First-principles data

interstitial O near the interface of amorphous HfO2 on amorphous InGaZn4O7, 0.3 Å into the amorphous HfO2 from interface 2, bonded to 1 O at charge +2, bonded to 1 Hf + 1 In + 1 Zn at charge -2 by DFT-HSE06 (remark: one site in one model; its depth differs with its charge) → total spin magnetisation in charge state +2 2 Bohr magnetons, d(O–O), shortest bond of the O atom, q = +2 1.194 Å, IAO charge on the oxygen atom (q = +2) 0.03 e, highest Hirshfeld atomic spin density, on O, q = +2 0.95 Bohr magnetons
C substituting for Si close to the interface between SiO₂ and 4H-SiC(1-100), 1.3 Å into the 4H-SiC from interface 2, at a site bonded to 3 C + 1 O by DFT-HSE06 (remark: one site in one model) → total spin magnetisation in charge state -1 1 Bohr magnetons, shortest bond distance from the C atom, to a neighbouring O, charge state -1 1.388 Å, IAO charge on the carbon atom (q = -1) 0.17 e, highest Hirshfeld atomic spin density, on C, q = -1 0.46 Bohr magnetons